{"compound": "GaAs (gallium arsenide)", "space_group": "F-43m", "system": "substitutional O on the As site at the As-core vacancy-type Frank partial, Burgers vector 1/3⟨111⟩, line along ⟨110⟩, fault plane (111), lowest core structure found, one defect per 16.0 Å of line", "method": "HSE06 on r2SCAN geometries", "remark": "not checked against measurements; includes the potential of a charged line, which depends on the cell", "(+3/+2) transition level above the bulk valence band maximum for the defect at the dislocation core [eV]": 0.38, "(+2/+1) transition level above the bulk valence band maximum for the defect at the dislocation core [eV]": 0.45, "(+1/-1) transition level above the bulk valence band maximum for the defect at the dislocation core [eV]": 0.90}
{"compound": "SiC", "space_group": "P63mc", "system": "substitutional N on the C site at the C-core 90° Shockley partial in the basal plane, 4H polytype, Burgers vector 1/3⟨1-100⟩, line along ⟨11-20⟩, glide plane (0001), core structure: glide set, with the single-period reconstruction, one defect per 12.3 Å of line", "method": "r2SCAN", "remark": "not checked against measurements", "(+1/0) transition level above the bulk valence band maximum for the defect at the dislocation core [eV]": 0.98, "(0/-1) transition level above the bulk valence band maximum for the defect at the dislocation core [eV]": 1.49}